Computed values

Task: estimate the GGA-PBE result for ordered CoSb0.75As2.25 (space group R3).
Answer: net moment 0.00 μB/atom